Calculated properties

Q: What does r2SCAN+rVV10 give for polar orthorhombic ZrO$_2$ (space group Pca2₁) ((101) layer biaxially strained by 0%)?
A: The cell volume normalised by the number of cation sites is 33.89 Å^3, the d$_{polar}$, anion average, referenced to fluorite sites is 0.289 Å and the in-plane film stress, averaged over the two in-plane directions (tensile > 0) is 0.0 GPa.

Task: estimate the r2SCAN+rVV10 result for Al,Ga-codoped polar orthorhombic (Pca2_1) ZrO$_2$ with Al on 6.25% and Ga on 6.25% of the cation sites and compensating vacancies on 3.12% of the O sites (zero stress, single Zr$_{28}$Al$_2$Ga$_2$O$_{62}$ SQS, homogeneous polarization switching via Pbcm, O ions crossing the cation planes) (remark: the polar phase is strongly distorted; includes an atom's hop to another site).
Answer: volume per cation at the transition state 32.77 Å^3 and calculated energy band gap (at the transition state) 4.00 eV

Q: What does r2SCAN+rVV10 give for polar orthorhombic (Pca21) HfO2 with Si on 6.25% of the cation sites ((001) film at +1% biaxial strain, one quasi-random Hf30Si2O64 cell, uniform polarization reversal with oxygen crossing the cation planes, through Pbcm) (remark: the polar phase is strongly distorted)?
A: The volume per cation at the transition state is 32.95 Å^3 and the calculated energy band gap (at the transition state) is 4.58 eV.

Q: What does r2SCAN+rVV10 give for Pca2₁ Hf$_{0.5}$Zr$_{0.5}$O$_2$ with 3.12% Pb on cation sites, compensated by vacancies on 1.56% of O sites (zero stress, single Zr$_{16}$Hf$_{15}$PbO$_{63}$ SQS, homogeneous polarization switching via Pbcm, O ions crossing the cation planes)?
A: The volume per cation at the transition state is 32.87 Å^3 and the calculated energy band gap (at the transition state) is 3.52 eV.

Q: What does r2SCAN+rVV10 give for Ca:ZrO$_2$, tetragonal P42/nmc, 3.12% cation-site substitution with 1.56% compensating and 3.12% additional uncompensated O-site vacancies (no applied stress, one SQS realization with cell contents Zr$_{31}$CaO$_{61}$)?
A: The cell volume normalised by the number of cation sites is 33.51 Å^3.

Q: What does r2SCAN+rVV10 give for polar orthorhombic (Pca21) ZrO2 with Ce on 6.25% of the cation sites ((111) film at -2% biaxial strain, one quasi-random Zr30Ce2O64 cell, uniform polarization reversal with the polar and spacer layers swapping roles)?
A: The volume per cation at the transition state is 34.00 Å^3 and the calculated energy band gap (at the transition state) is 2.60 eV.

Task: estimate the r2SCAN+rVV10 result for P42/nmc tetragonal Hf$_{0.5}$Zr$_{0.5}$O$_2$, Cd on 3.12% of cation sites, compensating O vacancies on 1.56% of O sites (no applied stress, one SQS realization with cell contents Zr$_{16}$Hf$_{15}$CdO$_{63}$).
Answer: cell volume normalised by the number of cation sites 33.33 Å^3

Task: estimate the r2SCAN+rVV10 result for Pca2₁ Hf$_{0.5}$Zr$_{0.5}$O$_2$ with 3.12% Sr on cation sites, compensated by vacancies on 1.56% of O sites ((111) film, equibiaxial strain +2%, one SQS realization, cell contents Zr$_{16}$Hf$_{15}$SrO$_{63}$).
Answer: cell volume normalised by the number of cation sites 34.53 Å^3, d$_{polar}$, anion average, referenced to fluorite sites 0.260 Å and in-plane film stress, averaged over the two in-plane directions (tensile > 0) 6.3 GPa

Task: estimate the r2SCAN+rVV10 result for HfO$_2$ + 18.8 at.% Y (cation basis), orthorhombic Pbca, antipolar, with 4.69% of O sites empty to balance the dopant charge (no applied stress, one SQS realization with cell contents Hf$_{26}$Y$_6$O$_{61}$) (remark: a more distorted form of the stress-free antipolar phase is lower).
Answer: cell volume normalised by the number of cation sites 34.02 Å^3

Q: What does r2SCAN+rVV10 give for wurtzite Al0.83Sc0.17N with Ga on 50% of the cation sites (stress-free, one quasi-random Ga24Al16Sc8N48 cell, uniform polarization reversal through the layered hexagonal structure)?
A: The volume per cation at the transition state is 21.86 Å^3, the ratio of lattice constants c/a at the transition state is 1.318 and the calculated energy band gap (at the transition state) is 2.53 eV.

Task: estimate the r2SCAN+rVV10 result for wurtzite-structure AlN with 27.1% of its cation sites occupied by Sc (no applied stress, one quasirandom Al$_{35}$Sc$_{13}$N$_{48}$ supercell, lowest-energy route found for polarity inversion of 48 f.u., path unconstrained).
Answer: volume per cation at the transition state 22.89 Å^3, ratio of lattice constants c/a at the transition state 1.544 and calculated energy band gap (at the transition state) 3.21 eV

Q: What does r2SCAN+rVV10 give for cubic rocksalt (B1) Ga$_{0.75}$Sc$_{0.25}$N with 2.08% lutetium substitution on the cation sublattice (no applied stress, one SQS realization with cell contents Ga$_{35}$Sc$_{12}$LuN$_{48}$)?
A: The cell volume normalised by the number of cation sites is 19.91 Å^3.

Q: What does r2SCAN+rVV10 give for layer-doped Pca21 HfO$_2$ (Al cation fraction 6.25%, adjacent cation planes parallel to the ab plane filled in succession, charge compensated by vacancies on 1.56% of the O sublattice) (Hf$_{30}$Al$_2$O$_{63}$ cell at zero stress, coherent polarization reversal in which polar layers become spacers and vice versa) (remark: another path to the same state is lower)?
A: The volume per cation at the transition state is 34.74 Å^3 and the calculated energy band gap (at the transition state) is 4.47 eV.

Q: What does r2SCAN+rVV10 give for cubic rocksalt (B1) AlN with 50% scandium substitution on the cation sublattice (no applied stress, one SQS realization with cell contents Al$_{24}$Sc$_{24}$N$_{48}$)?
A: The cell volume normalised by the number of cation sites is 19.75 Å^3.

Q: What does r2SCAN+rVV10 give for carbon-doped tetragonal-phase ZrO$_2$ (P42/nmc), doping level 3.12% of cation sites (no applied stress, one SQS realization with cell contents Zr$_{31}$CO$_{64}$)?
A: The cell volume normalised by the number of cation sites is 33.57 Å^3.

Q: What does r2SCAN+rVV10 give for P42/nmc tetragonal Hf$_{0.5}$Zr$_{0.5}$O$_2$, Mg on 3.12% of cation sites, compensating O vacancies on 1.56% of O sites (ε$_{xx}$ = ε$_{yy}$ = -1% referred to the polar phase's (001) plane, this phase's own lowest-energy orientation, one SQS realization, Zr$_{16}$Hf$_{15}$MgO$_{63}$)?
A: The cell volume normalised by the number of cation sites is 32.88 Å^3 and the in-plane film stress, averaged over the two in-plane directions (tensile > 0) is -3.2 GPa.

Task: estimate the r2SCAN+rVV10 result for wurtzite-structure AlN with 25% of its cation sites occupied by La (stress-free, one Al$_{36}$La$_{12}$N$_{48}$ SQS, homogeneous ferroelectric reversal along the path through the layered-hexagonal nonpolar reference).
Answer: volume per cation at the transition state 25.01 Å^3, ratio of lattice constants c/a at the transition state 1.340 and calculated energy band gap (at the transition state) 1.74 eV

Q: What does r2SCAN+rVV10 give for layered hexagonal (held flat) Al0.67Sc0.33N with Mg on 8.33% of the cation sites and Hf on 8.33% of the cation sites (stress-free, one quasi-random Al24Sc16Hf4Mg4N48 cell)?
A: The cell volume normalised by the number of cation sites is 22.93 Å^3 and the c/a is 1.248.

Task: estimate the r2SCAN+rVV10 result for Mg+Mo co-substituted ZrO$_2$ with the tetragonal P42/nmc structure (cation-site fractions: 3.12% Mg, 3.12% Mo) (no applied stress, one SQS realization with cell contents Zr$_{30}$MgMoO$_{64}$).
Answer: cell volume normalised by the number of cation sites 33.55 Å^3

Task: estimate the r2SCAN+rVV10 result for polar o-ZrO$_2$ with 6.25% of the cations replaced by Ge (cell relaxed to zero stress, single Zr$_{30}$Ge$_2$O$_{64}$ SQS, all units switched together via the tetragonal structure).
Answer: volume per cation at the transition state 33.97 Å^3 and calculated energy band gap (at the transition state) 4.44 eV

Task: estimate the r2SCAN+rVV10 result for antipolar orthorhombic (Pbca) HfO2 with Mg on 3.12% of the cation sites and compensating vacancies on 1.56% of the O sites (stress-free, one quasi-random Hf31MgO63 cell).
Answer: cell volume normalised by the number of cation sites 32.89 Å^3

Task: estimate the r2SCAN+rVV10 result for P42/nmc tetragonal Hf$_{0.5}$Zr$_{0.5}$O$_2$, La on 6.25% of cation sites, compensating O vacancies on 1.56% of O sites (ε$_{xx}$ = ε$_{yy}$ = -3% referred to the polar phase's (111) plane, this phase's own lowest-energy orientation, one SQS realization, Hf$_{15}$Zr$_{15}$La$_2$O$_{63}$) (remark: the tetragonal cell is distorted, and is tetragonal only on average).
Answer: cell volume normalised by the number of cation sites 34.86 Å^3 and in-plane film stress, averaged over the two in-plane directions (tensile > 0) 0.7 GPa

Task: estimate the r2SCAN+rVV10 result for the polar o-phase of ZrO$_2$ (Pca2_1) with Sn substituting 6.25% of the cations and 1.56% of the O sites left vacant without charge compensation (stress-free, one SQS (Zr$_{30}$Sn$_2$O$_{63}$), homogeneous switching, polar layers become spacers and spacers become polar).
Answer: volume per cation at the transition state 34.14 Å^3 and calculated energy band gap (at the transition state) 2.89 eV

Task: estimate the r2SCAN+rVV10 result for layered hexagonal Al$_{0.75}$Sc$_{0.25}$N doped with 16.7 cat% La, held flat (in-plane lattice fixed to that of wurtzite (0001) at 0% biaxial strain, one Al$_{28}$Sc$_{12}$La$_8$N$_{48}$ special quasirandom structure).
Answer: cell volume normalised by the number of cation sites 24.29 Å^3, c/a 1.474 and in-plane film stress, averaged over the two in-plane directions (tensile > 0) -14.4 GPa

Task: estimate the r2SCAN+rVV10 result for wz-AlN:Zn,W with 12.5% Zn and 4.17% W as percentages of all cation sites (no applied stress, one SQS realization with cell contents Al$_{40}$Zn$_6$W$_2$N$_{48}$).
Answer: cell volume normalised by the number of cation sites 21.42 Å^3, c/a 1.596 and mean u parameter 0.3828

Task: estimate the r2SCAN+rVV10 result for wurtzite GaN with Mg on 33.3% of the cation sites and Ta on 16.7% of the cation sites (stress-free, one quasi-random Ga24Mg16Ta8N48 cell).
Answer: cell volume normalised by the number of cation sites 24.48 Å^3, c/a 1.573 and mean u parameter 0.3850

Task: estimate the r2SCAN+rVV10 result for wurtzite-structure Al$_{0.67}$Sc$_{0.33}$N with 16.7% of its cation sites occupied by B ((0001)-oriented film at +1% biaxial strain, single Al$_{24}$Sc$_{16}$B$_8$N$_{48}$ special quasirandom structure, lowest unconstrained polarization-switching path found for 48 formula units).
Answer: volume per cation at the transition state 22.09 Å^3, ratio of lattice constants c/a at the transition state 1.485 and calculated energy band gap (at the transition state) 2.05 eV

Task: estimate the r2SCAN+rVV10 result for polar o-Hf$_{0.25}$Zr$_{0.75}$O$_2$ with 3.12% of the cations replaced by Ce (cell relaxed to zero stress, single Zr$_{24}$Hf$_7$CeO$_{64}$ SQS, all units switched together via the tetragonal structure).
Answer: volume per cation at the transition state 34.00 Å^3 and calculated energy band gap (at the transition state) 2.63 eV

Task: estimate the r2SCAN+rVV10 result for wurtzite-structure ZnO with 33.3% of its cation sites occupied by Sr (no applied stress, one quasirandom Zn$_{32}$Sr$_{16}$O$_{48}$ supercell, lowest-energy route found for polarity inversion of 48 f.u., path unconstrained).
Answer: volume per cation at the transition state 28.50 Å^3, ratio of lattice constants c/a at the transition state 1.618 and calculated energy band gap (at the transition state) 1.78 eV

Q: What does r2SCAN+rVV10 give for t-phase (P42/nmc) ZrO$_2$ with Nb dopants on 12.5% and compensating vacancies on 3.12% of the cation sublattice (no applied stress, one SQS realization with cell contents Zr$_{27}$Nb$_4$O$_{64}$)?
A: The cell volume normalised by the number of cation sites is 33.55 Å^3.

Task: estimate the r2SCAN+rVV10 result for the antipolar Pbca phase of HfO$_2$ (in-plane lattice fixed to the polar phase's (011) plane at +2% biaxial strain, most stable orientation of this phase).
Answer: cell volume normalised by the number of cation sites 33.74 Å^3 and in-plane film stress, averaged over the two in-plane directions (tensile > 0) 9.4 GPa

Task: estimate the r2SCAN+rVV10 result for polar Pca2₁ ZrO$_2$ with cation-site fractions of 3.12% La and 3.12% Ta (stress-free, one SQS (Zr$_{30}$LaTaO$_{64}$), homogeneous switching, polar layers become spacers and spacers become polar) (remark: the band's highest image may be no saddle; another path to the same state is lower).
Answer: volume per cation at the transition state 37.08 Å^3 and calculated energy band gap (at the transition state) 4.65 eV